gaseous LaCl2(NEt2), name: dichloro(diethylamido)lanthanum / binary-encounter-Bethe (BEB) theory on G0W0 levels//ωB97X-D3(BJ) (remark: not checked against measurements) / σ_ion (total, electron impact, 10 eV) 0.266 Å² / σ_ion (total, electron impact, 12 eV) 1.47 Å² / σ_ion (total, electron impact, 15 eV) 5.01 Å² / σ_ion (total, electron impact, 20 eV) 11.1 Å² / σ_ion (total, electron impact, 30 eV) 19.5 Å² / σ_ion (total, electron impact, 50 eV) 26.0 Å²
N on Si's site near the interface of SiO2 on Si(001) (model 3), 0.8 angstroms inside the SiO2 (amorphous) from interface 1 / r2SCAN (remark: one site in one model; shallow levels aren't counted; includes a wider rearrangement of the stack; its rebonding leaves an atom further out short of a bond) / ground-state charge state in the p-type limit (EF at the Si VBM) 1 e / defect charge state with the Fermi level at the Si conduction band edge -1 e
Cu at the Σ9 (114)[1-10] symmetric tilt boundary in body-centred cubic W, W-site substitution, solute areal density 1.17 nm⁻² / r2SCAN / shortest copper-tungsten distance 2.54 Å / Bader charge on the copper solute -0.60 e / expansion normal to the boundary relative to the clean boundary -0.09 Å
wurtzite gallium nitride (P63mc), (Ge_{Ga} + Vac_{Ga}) complex, net spin moment: 3 μB for charge +1, 2 μB for charge 0 / r2SCAN (remark: the spin is unsure; such values missed their lab check) / lattice relaxation energy in charge state +1, starting from the relaxed structure of charge state 0 0.35 eV / S (q = +1, from the q = 0 geometry) 8.1 / effective phonon frequency ħΩ for charge state +1 in the +1/0 configuration coordinate diagram 32 meV / lattice relaxation energy in charge state 0, starting from the relaxed structure of charge state +1 0.32 eV / S (q = 0, from the q = +1 geometry) 7.4 / effective phonon frequency ħΩ for charge state 0 in the +1/0 configuration coordinate diagram 30 meV
conversion of adsorbed CHCHCHC and adsorbed oxygen into adsorbed CCHCHC and adsorbed OH on Ir(100) / optB88-vdW//rev-vdW-DF2 (remark: not checked against measurements) / ΔEr (each adsorbed species calculated separately) -0.18 eV
(10-10) face of beta-Si3N4 carrying 4.5 NH2 and 4.5 NH groups per square nanometer, etch step (*N)3Si(NH2) + HCl(g) → (*N)3SiCl + NH3(g) (HCl replacing NH2), A_cell = 1.32 nm² / HSE06-D3(BJ)//r2SCAN+rVV10 with a ωB97M-V cluster correction (remark: r2SCAN+rVV10 missed its lab check on barriers; a higher saddle may lie on the way; a lower path may exist; the saddle covers only a later part of the step; the saddle covers only part of the step) / reverse barrier height measured from the adsorbed product state 0.63 eV
otherwise bare AlN(10-10), reaction SiH4(g) + NH2* → NH(SiH3)* + H2(g) (exchange with a surface group; the two bonds swap partners) at a surface Al atom, H adsorbed on a neighbouring N atom, 1.23 nm² slab cell / rev-vdW-DF2//r2SCAN+rVV10 (remark: not checked against measurements) / adsorption energy before reaction, E(adsorbed) − E(separated) -0.55 eV
rutile GeO2 (P42/mnm), Al on Ge's site next to Ga on Ge's site, in its lowest form at each charge / HSEsol (remark: the pair may not be bound; not checked against measurements) / ε(-1/-2) − Ev 0.78 eV / shift per unit pressure of the (-1/-2) defect level measured from the valence band edge, ET − EV 4 meV/GPa / pressure coefficient of the energy separation from the (-1/-2) level up to the CBM 48 meV/GPa